DFT results

[HISS] •In≡P2O dangling bond with an added Cl, near the Al2O3/InP(001) interface with In termination, 0.3 Å into the InP from interface 2, the lower cation-terminated (001) face of InP against Al2O3 (remark: one site in one model; the site was built around H, so may be tight; a lower structure may be missing; the passivant also bonds to other atoms; not checked against measurements): binding energy (positive if bound) relative to a free Cl atom (charge 0 before and after) = 3.81 eV
[r²SCAN] defect complex of an oxygen vacancy and an added chlorine atom near the a-La2O3/a-SiO2 heterointerface, 1.8 Å into the amorphous La2O3 from interface 1 (remark: one site in one model; a nearby site is lower; a lower state of another sort isn't counted; includes a wider rearrangement of the stack; not checked against measurements): binding energy (positive if bound) relative to a free Cl atom (charge +1 before and after) = 5.79 eV